Calculated properties

We ran PET-OMat-S (machine-learned potential) on rhombohedral Ba2NiLi [R3m] and found that its volume is 37 Å³ per atom.

We ran PET-OMAD-S+D3(BJ) (machine-learned potential) on 1T-hafnium disulphide [P-3m1] and found that its volume is 20 Å³ per atom.